First-principles data

Q: What does r²SCAN with HSE06 band edges give for the point defect C(P) in GaP (gallium phosphide) (under the most favorable growth conditions for the defect)?
A: The defect formation energy at mid-gap is 1.23 eV.

Q: What does r²SCAN with HSE06 band edges give for the point defect N(S) in monoclinic Al2 Cu2 S1 Se3 [C2, #5] (under the most favorable growth conditions for the defect) (remark: further charges may be stable)?
A: The defect formation energy at mid-gap is 1.33 eV.